Computed values

According to r²SCAN+SOC, kesterite-type Cu₂S₄SnZn (uniaxial strain ε = +1% along [001]) has an energy relative to the unstrained cell of 0.336 meV/atom and a uniaxial stress, positive in tension of 0.550 GPa.

According to BEEF-vdW, 1T-PdSe2 (space group P-3m1) has a density of states within about 0.4 eV of the Fermi level of 0.429 states/eV per atom.